First-principles data

compound, symmetry, case, method, remark, result
clean (-111) face of HfO2 in the monoclinic phase, -, "C atom (in C4H12NSi; bonded to 3 H and N; one of 2 alike) of reacted SiMe2(NMe2)2 (split into C4H12NSi (on Hf and O) and C2H6N (on Hf)), areal coverage of 0.76 per square nanometer", PBEsol ΔSCF on r²SCAN+rVV10 geometries, not checked against measurements; other products may be lower, core-level C 1s binding-energy shift (relative to C bonded to 3 H and N in gaseous SiMe2(NMe2)2) 0.25 eV
protolytic elimination of CH4 from Al(CH3)2Cl + HI to form Al(CH3)ClI in the gas phase, -, -, transition-state theory with Eckart tunneling on PBE0-D3(BJ)//ωB97X-D3(BJ), the same calculation in ωB97M-V missed its lab check on rates, "log10 of the rate constant in cm³ molecule⁻¹ s⁻¹ (100 °C, high-pressure limit) -13.6; log10 of the rate constant in cm³ molecule⁻¹ s⁻¹ (200 °C, high-pressure limit) -13.5; log10 of the rate constant in cm³ molecule⁻¹ s⁻¹ (300 °C, high-pressure limit) -13.4; log10 of the rate constant in cm³ molecule⁻¹ s⁻¹ (400 °C, high-pressure limit) -13.3"
CH3OH* + Br* → CH3O* + HBr* on Mo(110) (5.3 Br/nm² precoverage), -, in-plane cell area 1.12 nm², rev-vdW-DF2, -, O-H distance in the transition state (breaking bond) 2.24 Å; H-Br distance in the transition state (forming bond) 1.46 Å; magnitude of the transition state's imaginary frequency (rigid slab) 246 cm-1; net Bader charge on the adsorbate in the transition state -0.60 e; zero-point correction to the forward barrier -0.14 eV
"polar orthorhombic (Pca2_1) Hf0.5Zr0.5O2, Y on 6.25% of cation sites, Ge on 3.12% of cation sites, compensating O vacancies on 1.56% of O sites", -, "fully relaxed, one Zr15Hf14Y2GeO63 SQS, uniform shift-across (SA) switching path through Pbcm, O passing through the cation planes", DFT (LDA), not checked against measurements, "switching barrier 137.0 meV per formula unit; energy of the reversed state relative to the start, with the dopants left in place 7.5 meV per formula unit; spontaneous polarization (half the charge switched along c) 69.2 μC/cm²"
interstitial hydrogen in amorphous In2O3, -, -, HISS, "a learned potential made the glass; not checked against measurements; some of its traps are shallow in r2SCAN, and may ionise in a larger cell", "standard deviation over sites of the transition level (+1/-1) 0.29 eV; standard deviation over sites of the transition level (+1/-1, after any downhill hop at each charge) 0.28 eV"
gas-phase dissociative electron attachment e⁻ + ZnEt(NHMe) → Zn(NHMe) + C2H5⁻, -, -, CCSD(T)//ωB97X-D3(BJ), not checked against measurements, thermochemical threshold energy at 0 K 3.35 eV
Al(CH3)2Cl adsorbed on Al-terminated RuAl(100), -, -, rev-vdW-DF2, -, shortest bond from adsorbate Al to surface Al 2.59 Å; shortest bond from adsorbate Al to surface Ru 2.59 Å; shortest bond from adsorbate C to surface Al 2.26 Å; shortest bond from adsorbate Cl to surface Al 2.40 Å; longest Al-C bond length within the adsorbate 2.13 Å; Al-Cl bond length within the adsorbate 2.35 Å
amorphous In-Ga-Zn-O (In:Ga:Zn = 1:3:6), -, "Ga atom (neighbours O at 1.83, 1.84 and 1.92 Å; nearest metal Ga at 2.95 Å; 1.56 Å from the defect) with the most spin in its sphere at an O vacancy (charge +1; the missing O was bonded to 2 Ga and 1 Zn; nearest metals Ga at 1.5 Å, Ga at 1.6 Å, Zn at 3.0 Å, Zn at 3.1 Å and Zn at 3.5 Å)", DFT-r2SCAN, a learned potential made the glass; this form is never the stable one in HSE06, net s spin on the atom (in its PAW sphere) 0.077 electrons; net p spin on the atom (in its PAW sphere) 0.084 electrons; net d spin on the atom (in its PAW sphere) 0.010 electrons
gas-phase reaction InHEt2 → InEt2 + H, -, -, ωB97M-V//PBE0-D3(BJ), not checked against measurements, bond dissociation enthalpy at 298 K 298.7 kJ/mol; Gibbs energy of reaction at 298 K and 1 bar 264 kJ/mol; Gibbs energy of reaction at 500 K and 1 bar 240 kJ/mol; Gibbs energy of reaction at 700 K and 1 bar 216 kJ/mol
clean Ru(0001), -, "reaction HfCl4 → HfCl3* + Cl* at a full inhibitor layer of bis(dimethylamino)dimethylsilane (bound by SiMe2(NMe2)2 → SiC6H17N2* + ½ H2; 1.9 per nm²), 1.57 nm² slab cell, gas phase at 10 Pa", transition-state theory on r²SCAN+rVV10, "not checked against measurements; an unconfirmed saddle; the inhibitors move aside, over an unknown barrier; with estimated vibrations", "Arrhenius activation energy of the reaction from the adsorbed state (250 °C) 0.18 eV; log10 of the prefactor of the reaction from the adsorbed state in s⁻¹ (250 °C) 13.1; log10 of the rate constant of the reaction from the adsorbed state in s⁻¹ (250 °C) 11.4; log10 of the reverse rate constant in s⁻¹ (250 °C) 4.5; log10 of the forward rate per site in s⁻¹, ignoring the reverse reaction (250 °C) 4.1"
amorphous In-Ga-Zn-O (In:Ga:Zn = 1:1:4), -, "Zn atom (neighbours O at 1.90, 1.96 and 1.96 Å; H at 1.71 Å; nearest metal Zn at 2.69 Å; 1.71 Å from the defect) at interstitial H (charge 0; as H on metal; nearest metals Zn at 1.7 Å, In at 2.0 Å, Zn at 2.7 Å, In at 2.8 Å and Zn at 3.2 Å)", DFT-r2SCAN, a learned potential made the glass; the structure isn't a minimum in HSE06; the isotropic part lacks core polarization; this form is never the stable one in HSE06, isotropic ⁶⁷Zn hyperfine coupling -45.9 MHz; principal ⁶⁷Zn hyperfine value (smallest in size) -38.7 MHz; principal ⁶⁷Zn hyperfine value (middle in size) -40.3 MHz; principal ⁶⁷Zn hyperfine value (largest in size) -58.9 MHz
zinc blende AlN doped with 45.8% Sc on the cation sites, -, "zero pressure, one Al26Sc22N48 SQS", DFT-r2SCAN, the same calculation in HSE06 missed its lab check, calculated band gap (counting any defect levels) 3.11 eV
zircon-type HfSiO4, -, "defect pair of the O vacancy and a N-for-O substitution (V_O–N_O), charge 0, spin 1/2, about Cs symmetry, nucleus: Hf with 6 O at 2.05 to 2.26 Å and 1 N at 2.11 Å, 3.05 Å from the atom with the most spin", r²SCAN on HSE06 geometries, this charge is never the stable one; the isotropic part lacks core polarization, isotropic ¹⁷⁷Hf hyperfine coupling a -16.8 MHz; axial ¹⁷⁷Hf hyperfine coupling b (A∥ = a + 2b) 1.35 MHz
amorphous SiO2 with 4.1 OH per nm², -, "diethyl disulfide adsorbed, 1.45 nm² cell", ωB97M-V//r²SCAN+rVV10, not checked against measurements; one patch of a glass that a learned potential made; the slab has a lower form, molecular adsorption energy (negative if bound) -1.06 eV
ZnTe, F-43m, Si on Zn's site, DFT-HSE06, -, highest stable charge 2 e
MnP-type NiSi, -, "defect pair of the Ni vacancy and a Cr-for-Ni substitution (V_Ni–Cr_Ni), at the global minimum of its migration energy profile", DFT-r2SCAN, a rival form or path lies close; not checked against measurements, lowest principal value of the elastic dipole (positive if it expands the crystal) -3.4 eV; middle principal value of the elastic dipole (positive if it expands the crystal) -1.4 eV; highest principal value of the elastic dipole (positive if it expands the crystal) 3.2 eV